Simulation summary

| crystal | symmetry | case | experimental value | method | remark | result |
|---|---|---|---|---|---|---|
| LiCuMgS2 | P3m1 | - | - | DFT-r2SCAN | - | volumetric mass density 3.02 g/cm³; formation energy ΔEcp relative to the most competing phases 53 meV atom⁻¹ |
| lithium magnesium nitride | F-43m | - | - | r2SCAN, of the electrons alone, at long wavelengths | - | refractive index (RI) 2.133; birefringence Δn 0.000 |
| VB2 | I41/amd | - | VB2 (P6/mmm): cohesive energy 438.2 kcal/mol (derived from the formation enthalpy); VB2 (hexagonal, P6/mmm): density 5.1 g/cm³ (theoretical density) | DFT-r2SCAN | - | volumetric mass density 5.18 g/cm³; formation energy ΔEcp relative to the most competing phases 15 meV atom⁻¹; atomization energy per atom 6.44 eV/atom; total density of states (TDOS) at EF 0.45 per eV per atom |
| Sn2(BO3)Cl | P321 | - | - | DFT-r2SCAN | - | magnetization M 0.00 μB per atom |
| ZrCu2Hg | Fm-3m | - | - | DFT-r2SCAN | - | lowest of the three principal plasma energies 4.41 eV; integrated solar absorptance A_sol of an optically flat surface 50 %; plasmonic FOM (−Re ε/Im ε) at 633 nm 0.00; reflectance at 633 nm 46 %; light transmittance τv for a 10-nm-thick layer 38 % |
| AgIO4 | I41/a | - | - | r2SCAN+rVV10 | - | enthalpy of formation -0.18 eV/atom |
| CaLaRh2P2 | Imm2 | compare: mixture | - | DFT (LDA) | - | DFT-LDA atomic volume 18.88 A^3/atom; LDA-calculated formation enthalpy ΔHf at 0 K -1.169 eV/atom |
| Li2IBr | R-3m | - | - | r2SCAN+D4 | - | volume 23.6 A^3/atom |
| KSr2Nb3O10 (potassium strontium niobium oxide) | Cmcm | - | - | DFT-HSE06 | - | calculated band gap Eg 2.92 eV |
| cadmium polonide | F-43m | - | - | r2SCAN+rVV10 | - | plasmonic FOM (−Re ε/Im ε) at 633 nm 0.00; reflectance at 633 nm 34 %; visible light transmission (VLT) at 10 nm film thickness 39 %; difference in reflectivity between polarization directions at a wavelength of 633 nm 0 points |
| Bi(NH2)S | Immm | - | - | DFT-r2SCAN | - | calculated Kane parameter Ep for the transition across the lowest direct bandgap 6.21 eV; calculated absorption onset offset E_onset − Eg 0.00 eV |
| Pb2SeBr2 | P-3m1 | - | - | r2SCAN+rVV10 | - | conduction-band density of states effective mass 0.43 mₑ; electron effective mass in the lightest direction 0.23 mₑ; heaviest principal electron mass 1.87 mₑ; energy of the next band above the CBM at the same k-point, relative to the CBM 1.49 eV; valence-band DOS effective mass 0.60 mₑ; minimum eigenvalue of the hole effective-mass tensor 0.53 mₑ |
| titanium diphosphide | P4/nmm | - | - | DFT-r2SCAN | - | volume 14.3 A^3/atom |
| Y2Rh3Si (yttrium rhodium silicide) | R-3m | - | - | PBEsol with the coupling to phonons | - | Sommerfeld constant γ 11.13 mJ/(mol K²) |
| Sr-Au-Cd compound SrAuCd | Pnma | - | - | DFT-r2SCAN | - | enthalpy of formation -0.65 eV/atom |
| CsGeI2Br | Pm | - | - | r2SCAN+rVV10 | - | enthalpy of formation -1.03 eV/atom |
| PtSc6Cl10 (platinum scandium chloride) | P-1 | - | - | r2SCAN+rVV10 | - | volumetric mass density 3.42 g/cm³; formation energy ΔEcp relative to the most competing phases 0 meV atom⁻¹; atomization energy per atom 4.80 eV/atom |
| LiGeBr3 | P1 | - | - | DFT-r2SCAN | - | magnetization M 0.00 μB per atom |
| Sc2B2O5F2 | Cmmm | - | - | DFT-HSE06 | - | calculated lowest direct bandgap 6.77 eV |
| Ho2ZnTiO6 | P21/m | - | - | DFT-HSE06 | 4f levels left out | calculated lowest direct bandgap 4.07 eV |
| Co-Al compound CoAl2 | Fm-3m | - | - | DFT-r2SCAN | - | volume 14.7 A^3/atom |
| TaMoB2 (tantalum molybdenum boride) | Amm2 | - | - | DFT-r2SCAN | - | volumetric mass density 11.53 g/cm³; formation energy ΔEcp relative to the most competing phases -5 meV atom⁻¹; atomization energy per atom 7.20 eV/atom; total density of states (TDOS) at EF 0.37 per eV per atom |
| NaTh2N3 | Immm | - | - | DFT-PBEsol | - | volume 16.7 A^3/atom |
| Y2IrI2 (yttrium iridium iodide) | P-3m1 | - | - | r2SCAN+rVV10 | - | calculated band gap Eg 0.00 eV |
| RbAuBrCl2 | C2/m | - | - | DFT-HSE06 | - | calculated band gap Eg 1.13 eV |
| LuAuO2 (lutetium gold oxide) | P63/mmc | - | - | DFT-r2SCAN | - | electron band mass 0.64 mₑ |
| Ca2CuN2 | I4/mmm | - | - | DFT-r2SCAN | the magnetic order is undecided | largest site-resolved magnetic moment 0.27 Bohr magnetons; magnetic polarization J 0.15 T; absolute value of the spin polarization at EF 80 %; E(lowest non-FM order) − E(FM) 3 meV per magnetic atom |
| Zr5Rh3 | P63/mcm | - | - | DFT-r2SCAN | - | degree of current spin polarization (negative when minority-spin dominated) 0.0 %; smallest principal plasma frequency 2.13 eV; maximum directional plasma frequency ωp,max 3.71 eV; ρλ product 18.3 10⁻¹⁶ Ω m²; ρλ along the best axis 11.4 10⁻¹⁶ Ω m²; ρλ along the worst axis 26.3 10⁻¹⁶ Ω m² |
| CaLaBe4Si4 (calcium lanthanum beryllium silicide) | P4/mmm | - | - | DFT-r2SCAN | - | enthalpy of formation -0.30 eV/atom |
| AgGeF5 | I-4 | - | - | r2SCAN+rVV10 | - | enthalpy of formation -2.23 eV/atom |
| Li2WO3(TeO3) | R3 | - | Li2WO3(TeO3) (P21/c): density 5.729 g/cm³ (calculated from unit cell) | DFT-r2SCAN | - | volumetric mass density 5.74 g/cm³ |
| Li4InI5 (lithium indium iodide) | I4/m | - | - | DFT-HSE06 | - | calculated lowest direct bandgap 2.65 eV |